HSE gives B$_\text{Al}$–Ge$_\text{Al}$ in wurtzite AlN (charge 0, spin 1/2, about C1 symmetry, nucleus: Al with 4 N at 1.85 to 1.90 Å, 3.24 Å from the atom with the most spin) (remark: this charge is never the stable one) a ²⁷Al nuclear quadrupole coupling constant (NQCC) of 2.10 MHz, an asymmetry parameter η of 0.55, an atomic spin population (Voronoi partitioning) of 0.020 electrons, a l = 0 projected spin population in the atom's PAW sphere of 0.004 electrons, a N$_{p}$↑ − N$_{p}$↓ in the atom's PAW sphere of 0.005 electrons and a d contribution to the site's PAW-sphere spin magnetisation of 0.003 electrons.